First-principles data

Calculations on the (0001) PrNi$_{4}$B surface (space group P6/mmm, hexagonal) (ISPIN = 1) with RPBE yield a surface formation energy of 1.42 J/m².
With r2SCAN meta-GGA, we obtain for the (111) surface of Ba5Rh14B10 (space group Fmmm) a surface formation energy of 1.26 J/m².
With r²SCAN+rVV10, we obtain for the (301) surface of Sc2Al3 (space group Fdd2) a surface formation energy of 1.72 J/m².
With r2SCAN meta-GGA, we obtain for the (130) Mn$_{5}$Ir surface (space group Cmmm, orthorhombic) a surface formation energy of 2.02 J/m².
With r²SCAN+rVV10, we obtain for the (01-1) surface of RuSi8As8S7 (space group P1) a surface formation energy of 0.28 J/m².
Calculations on the (11$\bar{1}$) ordered Hg$_{0.5}$Cd$_{0.5}$O surface (space group C2/m, monoclinic) with r2SCAN meta-GGA yield a surface formation energy of 0.42 J/m².
With r2SCAN meta-GGA, we obtain for the (151) surface of Zr2Zn2In (space group Cmmm) a surface formation energy of 1.75 J/m².
Calculations on the (114) Tb$_{2}$PdAl$_{4}$Ge$_{2}$ surface (space group I4/mmm, tetragonal) with r2SCAN meta-GGA yield a surface formation energy of 1.11 J/m².
With r2SCAN meta-GGA, we obtain for the (010) surface of Ag2MgSiS4 (space group Pc) a surface formation energy of 0.36 J/m².
With r2SCAN meta-GGA, we obtain for a (210) slab of scandium monocarbide (ScC) (space group Pnma, orthorhombic) a surface formation energy of 1.69 J/m².
Calculations on the (130) CaTi$_{4}$N$_{6}$ surface (space group Cmcm, orthorhombic) with r2SCAN meta-GGA yield a surface formation energy of 1.28 J/m².
With r2SCAN meta-GGA, we obtain for the (311) surface of Pd5B2 (space group C2/c) a surface formation energy of 1.62 J/m².
Calculations on the (010) Sc$_{5}$Te$_{2}$ surface (space group Cmcm, orthorhombic) with r2SCAN meta-GGA yield a surface formation energy of 0.94 J/m².
With r²SCAN+rVV10, we obtain for the (01-18) surface of LuBiTe3 (space group R3m) a surface formation energy of 0.49 J/m².
With r2SCAN meta-GGA, we obtain for the (110) LaRhGe$_{3}$ surface (space group I4mm, tetragonal) a surface formation energy of 1.13 J/m².
With r²SCAN+rVV10, we obtain for the (201) surface of CsK4Bi4 (space group C2/m) a surface formation energy of 0.28 J/m².
Calculations on the (001) Zn$_{7}$Sn$_{8}$BiAs$_{16}$ surface (space group I$\bar{4}$, tetragonal) with r2SCAN meta-GGA yield a surface formation energy of 0.53 J/m².
With r2SCAN meta-GGA, we obtain for the (201) LaPd$_{3}$Sb$_{2}$ surface (space group C2/m, monoclinic) a surface formation energy of 0.98 J/m².
Calculations on the (100) CaMo$_{2}$O$_{4}$ surface (space group Fd$\bar{3}$m, cubic) with r²SCAN+U yield a surface formation energy of 1.40 J/m².
With r2SCAN meta-GGA, we obtain for the (10$\bar{2}$) LiCdGe surface (space group P2$_{1}$/c, monoclinic) a surface formation energy of 0.51 J/m².
Calculations on the (112) surface of Cu7PdP8N16 (space group I-4) with r2SCAN meta-GGA (remark: may be polar) yield a surface formation energy of 1.56 J/m².
With r2SCAN meta-GGA, we obtain for the (110) surface of Co2Al (space group P4/mmm) a surface formation energy of 2.22 J/m².
Calculations on the (100) Y$_{2}$Ni$_{2}$In surface (space group P4/mbm, tetragonal) (ISPIN = 1) with r2SCAN meta-GGA yield a surface formation energy of 1.43 J/m².
Calculations on the (110) Ag$_{3}$CuTa$_{8}$F$_{48}$ surface (space group P$\bar{1}$, triclinic) with r²SCAN+D4 yield a surface formation energy of 0.20 J/m².
With r2SCAN meta-GGA, we obtain for the (110) Ba$_{2}$Nb$_{2}$O$_{7}$ surface (space group C2/m, monoclinic) a surface formation energy of 0.48 J/m².
Calculations on the (112) SrCdAl$_{3}$ surface (space group I$\bar{4}$m2, tetragonal) with r2SCAN meta-GGA yield a surface formation energy of 0.90 J/m².
Calculations on the (110) surface of NaSn2S3 (space group Immm) with RPBE yield a surface formation energy of 0.03 J/m².
Calculations on the (001) surface of AsTeS2 (space group P1) with r²SCAN+rVV10 yield a surface formation energy of 0.25 J/m².
With r2SCAN meta-GGA, we obtain for the (2$\bar{1}$0) CrHf$_{15}$O$_{32}$ surface (space group P1, triclinic) (remark: may be polar) a surface formation energy of 1.51 J/m².
With r2SCAN meta-GGA, we obtain for the (210) Hf$_{2}$ZrSi$_{2}$ surface (space group P4/mbm, tetragonal) a surface formation energy of 2.32 J/m².
With r2SCAN meta-GGA, we obtain for the (411) Ta$_{5}$GaSn$_{2}$ surface (space group I4/mcm, tetragonal) a surface formation energy of 2.00 J/m².
Calculations on the (100) CaPt$_{3}$P surface (space group P4/nmm, tetragonal) with r2SCAN meta-GGA yield a surface formation energy of 1.16 J/m².